According to r2SCAN molecular dynamics, one impact of a neutral 6.8 eV Xe atom on pristine Pt(111) (impact at 45° to the surface normal on a slab at 0 K, incoming line at perpendicular distances of 0.94 and 1.90 Å from two uppermost Pt atoms, depth positive below the highest host atom and negative above) (remark: one trajectory, not a mean) has a total kinetic energy of the slab atoms after 108.8 fs of 0.38 eV, a total kinetic energy of the slab atoms after 134.4 fs of 0.91 eV, a total kinetic energy of the slab atoms after 189 fs of 0.98 eV, a total kinetic energy of the slab atoms after 241.5 fs of 0.84 eV, a total kinetic energy of the slab atoms after 293.5 fs of 0.90 eV and a total kinetic energy of the slab atoms after 345.8 fs of 1.36 eV.
According to HSE06 on r2SCAN+rVV10 geometries, vacancy-compensated antipolar Pbca-Hf0.5Zr0.5O2 (6.25 cation% Al, 3.12 cation% Ge, 1.56% of O sites vacant) (0 GPa, Zr15Hf14Al2GeO63 quasirandom supercell, single configuration) (remark: not checked against measurements) has a total energy difference with respect to the polar Pca2_1 polymorph of 23.7 meV per formula unit.
According to r2SCAN-D4//PBE0-D3(BJ), the gas-phase reaction AsH2(NHtBu) → AsH2(NH2) + Me2C=CH2 (remark: not checked against measurements) has a single-step barrier height in enthalpy at 298 K of 253.0 kJ/mol.
At the BEEF-vdW on rescaled rev-vdW-DF2 geometries level, Ge in place of one Zr atom 4.3 Å below the Si-terminated ZrSi2(021) surface (axes c < a < b) (remark: the same calculation in rev-vdW-DF2 missed its lab check on pure metals) shows a substitution energy of Ge for Zr relative to bulk Ge and bulk Zr of 4.72 eV.
At the r2SCAN with semicore states level, an In atom (bonded to 5 O at 2.08 to 2.18 Å) in amorphous InGaZnO4 (cooled at 3 K/ps) (defect-free, quenched sample 8) (remark: such values missed their lab check, which had only other elements; a learned potential made the glass) shows a quadrupole coupling constant C_Q of ¹¹⁵In of 239 MHz.
According to r2SCAN+rVV10, a tetragonal P4mm BaTiO3(001) ferroelectric capacitor with Fe(001) electrodes under short-circuit boundary conditions (thickness 17 cation planes, terminated by BaO, body-centered cubic iron strained to match the ferroelectric, abrupt junctions, single-domain state) (remark: not checked against measurements; sensitive to the k-mesh; carriers spilled into the film in r2SCAN+rVV10, so barriers and fields reflect a pinned band edge, not the interface) has an electric displacement D at the film center of 24.6 μC/cm2.
At the TASK level, an O vacancy near the interface of Si2N2O on Si(001) (0.1 Å into the Si from interface 2, at a site bonded to 2 Si) (remark: one site in one model; shallow levels aren't counted) shows a stable charge state throughout the Si band gap of 0.00 e.
At the ωB97M-V//ωB97X-D3(BJ) level, the gas-phase dissociative ionization e⁻ + MgMeCl → MgCl + CH3⁺ + 2 e⁻ (remark: not checked against measurements) shows a reaction threshold energy from thermochemistry at 0 K of 12.56 eV.
According to ωB97M-V/SMD//B3LYP-D4 with no outer waters, the aqueous [TaO(C2H4NO2)(OH)3]⁻ ion (distorted octahedral, singlet, ligand bound by 1 amine N and 1 carboxyl O; ligand, in any protonation state: glycinate) has a WBI of the Ta–O bond to the ligand's carboxyl group of 0.32, a Ta–N(amine) Wiberg bond index of 0.33, a Wiberg index of the tantalum–oxo bond of 1.65, a lowest Ta–OH WBI of 0.73 and a WBI_max(Ta–OH) of 0.79.
According to binary-encounter-Bethe (BEB) theory on Hartree-Fock orbitals with an ωB97M-V threshold, gaseous Sn(vinyl)3 (name: trivinyltin) (remark: not checked against measurements) has an electron-impact ionization rate constant (Maxwellian EEDF, Te = 2 eV) of 1e-15 m³/s, an electron-impact ionization rate constant (Maxwellian EEDF, Te = 3 eV) of 6.1e-15 m³/s, an electron-impact ionization rate constant (Maxwellian EEDF, Te = 5 eV) of 3.2e-14 m³/s and an electron-impact ionization rate constant (Maxwellian EEDF, Te = 10 eV) of 1.5e-13 m³/s.
According to HSE06-D3(BJ)//r2SCAN+rVV10, the reaction C2H5O* + H2 → EtOH + H* at a full inhibitor layer of ethanol (bound by EtOH + OH* → C2H5O* + H2O; 3.4 per nm²) on a-SiO2 (4.1 OH/nm²) (1.45 nm² periodic slab model) (remark: r2SCAN+rVV10 missed its lab check on layers' densities and losses; one patch of a glass that a learned potential made; the saddle covers only part of the step; the slab has a lower form) has an activation energy from the adsorbed state of 2.24 eV and a ΔE‡ relative to the separated reactants of 2.12 eV.
At the r2SCAN+rVV10 level, w-GaN:Sc with Sc at 41.7% of cation sites (zero pressure, single Ga28Sc20N48 SQS realization, uniform (no nucleation or domain walls) switching through the layered hexagonal structure) (remark: not checked against measurements) shows a polarisation switching barrier of 135.2 meV per formula unit and an energy difference between the reversed and initial states at fixed dopant positions of -1.6 meV per formula unit.
According to r2SCAN+rVV10, AlN (wurtzite), Mg content 16.7% and Si content 16.7% of cation sites ((0001) film, +2% biaxial strain, one Al32Mg8Si8N48 SQS) (remark: this method missed its lab check) has a high-frequency dielectric constant perpendicular to the c axis of 4.30 and a high-frequency relative permittivity ε∞ along c of 4.44.
At the DFT (r2SCAN) level, B19 MoRh (b is the shortest and c the longest lattice vector) (remark: the lattice has imaginary phonons at 295 K in one or more functionals) shows a unit-cell edge length a of 4.405 Å, a unit-cell edge length b of 2.735 Å and a length of lattice vector c of 4.809 Å.
According to r2SCAN+rVV10, the BH3 adsorption complex on clean W(110) (not dissociated, surface concentration 0.88E14 cm-2) (remark: this method missed its lab check) has an adsorption energy per half B2H6 molecule consumed, free B2H6 as reference of -2.36 eV.
According to HSE06 on r2SCAN geometries, an O atom (bonded to 1 In and 2 Ga at 1.84 to 2.17 Å) in In-Ga-Zn oxide (amorphous, 2:2:1 metal atomic ratio) (sample 7, generated by quenching, no defect introduced) (remark: such values missed their lab check; a learned potential made the glass) has a C_Q (e²qQ/h) of ¹⁷O of 5.58 MHz.